Calculated properties

According to DLPNO-CCSD(T)/CBS//B3LYP-D4 plus ωB97M-V/SMD solvation, aqueous-phase scission of the germanium–silicon bond in GeH(OH)2-SiH3 (a molecular model for SiGe) by HF (3 additional explicit water molecules, 1 M etchant, associative mechanism) (remark: this method missed its lab check; in ωB97M-V/SMD it lies below a neighboring minimum, so is no barrier from that side) has a Gibbs energy of the first transition state relative to the separated reactants (Ge-F forms and 2 H transfers, 25 °C) of 64.6 kJ/mol and a Gibbs energy of the third transition state relative to the separated reactants (2 H transfers, 25 °C) of 160.2 kJ/mol. According to r2SCAN-D4/SMD//B3LYP-D4, the aqueous cleavage of the Si-O bond of SiF3-OSi(OH)F2 (a cluster model of SiO2) by F⁻ (3 further explicit waters, etchant at 1 mol/L, associative path) (remark: this method missed its lab check; no saddle was found, so a constrained structure stands in for it) has a Gibbs energy of the first transition state relative to the separated reactants (Si-O forms and 2 H transfers, 25 °C) of 4.5 kJ/mol. According to PBE0-D3(BJ)/SMD//B3LYP-D4, the aqueous cleavage of the Si-O bond of SiH3-OSiH3 (a cluster model of hydrogen silsesquioxane) by acid hydrolysis with H3O⁺ (3 additional explicit water molecules, 1 M etchant, associative mechanism) (remark: this method missed its lab check; no saddle was found, so a constrained structure stands in for it; in ωB97M-V/SMD it lies below a neighboring minimum, so is no barrier from that side; probably too high, as the hydronium must stay beside the bond) has a Gibbs energy of the first transition state relative to the separated reactants (Si-O forms, 25 °C) of 70.1 kJ/mol. At the DLPNO-CCSD(T)/CBS//B3LYP-D4 plus ωB97M-V/SMD solvation level, the wet-etch step in which aqueous HF cleaves the Si-H bond of SiGe (modeled as the cluster SiH2(GeH3)-H) (3 additional explicit water molecules, 1 M etchant, associative mechanism) (remark: this method missed its lab check; in ωB97M-V/SMD it lies below a neighboring minimum, so is no barrier from that side) shows a Gibbs energy of the first transition state relative to the separated reactants (Si-F forms and 2 H transfers, 25 °C) of 83.5 kJ/mol.